Computed values

crystal; space group; case; functional; remark; highest Γ-point phonon frequency [cm⁻¹]
Ti3C (titanium carbide); #167; lattice parameters set to Ti3O values; GFN1-xTB (tight binding); without LO-TO splitting; 473
BiCdMgLi2Sb; #25; +3.6% shear, axes [001] and [100]; GGA-PBEsol; without LO-TO splitting; 310
CsBiS2 (cesium bismuth sulfide); #160; -; GGA-PBEsol; without LO-TO splitting; 248
LuScNb2O8; I-4m2; on the lattice of LuScV2O8; r²SCAN; without LO-TO splitting; 1024
Ga2In3As4Sb; #160; -; GGA-PBEsol; without LO-TO splitting; 252
InCuSr2O3Se; #129; -; r²SCAN; without LO-TO splitting; 631
Ca2MgH6 (calcium magnesium hydride); #164; -; GGA-PBEsol; without LO-TO splitting; 1365
Li2GeMoN4; #82; -; GGA-PBEsol; without LO-TO splitting; 912